With r2SCAN meta-GGA, we obtain for Ba8NiAu2Zn (P2/m) a net moment of 0.03 μB/atom. Calculations on F6MgOs (R-3, No. 148) with r2SCAN meta-GGA yield an energy above hull of 0.0 meV/atom, a cohesive energy of 4.49 eV/atom, a density of 5.35 g/cm³ and a formation energy with spin-orbit coupling of -2.616 eV/atom. Calculations on AsNiSb (Pmn2_1, No. 31) with r2SCAN meta-GGA yield a states at the Fermi level of 0.42 per eV per atom. With r2SCAN meta-GGA, we obtain for NiPdV (Pmmm, No. 47) a quadrupole coupling size (Pd) of 68.9 MHz and a highest NQR line (Pd) of 18.7 MHz. With r2SCAN+U+rVV10, we obtain for F2NiPd (R-3m, No. 166) a net moment of 0.00 μB/atom. Calculations on Ba3Pd2Sb4 (C2/m, No. 12) with r2SCAN+rVV10 yield a shear modulus of 22.3 GPa, a Young's modulus of 58.1 GPa, a Poisson ratio of 0.30, a density of 6.79 g/cm³, a hydrostatic bulk modulus of 48.0 GPa and a universal anisotropy index of 0.51. With r2SCAN+U, we obtain for Cu3Mn4O12 (Immm, No. 71) a mean Bader charge (Cu) of 1.31 e, a mean Bader charge (Mn) of 2.05 e and a mean Bader charge (O) of -1.01 e. Calculations on AgGa4Pd3Sr2 (P-4m2, No. 115) with r2SCAN meta-GGA yield a resistivity times mean free path along worst axis of 22.9 ×10⁻¹⁶ Ω m². Calculations on Br6Na2NpTl (R3, No. 146) with r2SCAN+U yield a site moments (Np) of 3.78 μB. Calculations on H3O5V2 (Cm, No. 8) with r2SCAN+U+rVV10 yield an energy of formation of -1.88 eV/atom. With r2SCAN meta-GGA, we obtain for HfMg3Sc12 (P4/mmm, No. 123) a volume of 24.4 Å³/atom. Calculations on CCo2FeSc (P4/mmm, No. 123) with r2SCAN meta-GGA yield an absorption of a small sphere in water (400 to 700 nm) of 12 μm²/μm³ and an absorption of a small sphere in water (700 to 1350 nm) of 5.0 μm²/μm³. Calculations on MgBeS2 (P-4m2) with r2SCAN meta-GGA yield a bulk modulus of 76 GPa. Calculations on C20H14F4O4 (P-1, No. 2) with r2SCAN+rVV10 yield a mean Bader basin volume (C) of 9.3 Å³, a mean Bader basin volume (H) of 5.7 Å³, a mean Bader basin volume (O) of 15.2 Å³ and a mean Bader basin volume (F) of 16.4 Å³. With HSE06 hybrid DFT, we obtain for C4H6N6O6 (P-1) a theoretical least direct gap of 3.11 eV and a theoretical band gap with spin-orbit coupling of 3.11 eV. With r2SCAN with spin–orbit coupling, we obtain for C18H26N2O10P2 (P-1, No. 2) a valence spin splitting of 0.00 meV, a valence spin splitting coefficient α of 0.00 eV Å, a conduction spin splitting of 0.00 meV and a conduction spin splitting coefficient α of 0.00 eV Å. Calculations on Ca2CuP2 (C2/m, No. 12) with r2SCAN meta-GGA yield a bulk modulus of 69 GPa. Calculations on AsLa7S5 (Cmcm, No. 63) with r2SCAN+rVV10 yield a volume of 26.5 Å³/atom. With r2SCAN+rVV10, we obtain for AuSbSn2 (R3m, No. 160) an electrons per atom (filled shells, Sb 5s) of 1.7, a band centre from the Fermi level (filled shells, Sb 5s) of -9.02 eV, an electrons per atom (filled shells, Sb 5p) of 3.2 and a band centre from the Fermi level (filled shells, Sb 5p) of -2.94 eV. Calculations on AsGe2Te3Y6 (C2/m, No. 12) with r2SCAN+rVV10 yield an elastic constant (C44) of 71.0 GPa, an elastic constant (C55) of 41.4 GPa, an elastic constant (C66) of 35.8 GPa, an elastic constant (C15) of 16.3 GPa, an elastic constant (C25) of -8.3 GPa and an elastic constant (C35) of -6.2 GPa. With r2SCAN meta-GGA, we obtain for Ga2Ni5Zn (Cmmm, No. 65) (remark: metallic, and in good metals electrons carry most of the heat) a bulk over shear modulus of 2.19, a longitudinal sound speed of 5.77 km/s, a transverse sound speed of 3.08 km/s, a mean sound speed of 3.44 km/s, a Debye temperature of 455 K and a minimum lattice thermal conductivity of 1.3 W/(m K). Calculations on As2CaO8Zr (C2/m, No. 12) with r2SCAN meta-GGA yield an electrons per atom (filled shells, Zr 4d) of 1.7, a band centre from the valence band top (filled shells, Zr 4d) of -3.83 eV, an electrons per atom (filled shells, As 4s) of 0.5, a band centre from the valence band top (filled shells, As 4s) of -8.47 eV, an electrons per atom (filled shells, As 4p) of 1.2 and a band centre from the valence band top (filled shells, As 4p) of -4.81 eV. With r2SCAN meta-GGA, we obtain for SrMgAgAu (R3m) a width of hyperbolic range of 0.00 eV and a mean interband ε2 from 800 to 2500 nm of 26. With r2SCAN meta-GGA, we obtain for Cd2Th (P6/mmm, No. 191) a mean Bader charge (Th) of 1.17 e and a mean Bader charge (Cd) of -0.59 e.